r2SCAN gives tetragonal ZrRh<sub>5</sub>P in P4/mmm, #123 an ω<sub>p</sub> of 4.84 eV, a √⟨v_F²⟩ of 5.11 ×10⁵ m/s, an interconnect figure of merit ρλ of 11.9 ×10⁻¹⁶ Ω m², a lowest plasma frequency ω<sub>p</sub> of 4.65 eV, a maximum plasma frequency of 5.18 eV and a resistivity–mean free path product along the best axis of 11.0 ×10⁻¹⁶ Ω m².
r2SCAN predicts that rhombohedral SrIrAl<sub>2</sub> in R-3m, #166 has an ε<sub>2</sub> at 3 eV excluding the intraband (Drude) term of 6.3 and an ε<sub>2</sub> at 5 eV excluding the intraband (Drude) term of 5.5.
HSE06 predicts that triclinic C<sub>11</sub>H<sub>20</sub>PPd in P-1, #2 has a computed smallest direct band-gap energy E<sub>g</sub>,dir of 3.34 eV and a computed energy gap including spin-orbit interaction of 3.25 eV.
r2SCAN predicts that tetragonal LiBiPt<sub>2</sub>O<sub>4</sub> in P4/nmm, #129 has a heat of formation of -1.1 eV atom⁻¹.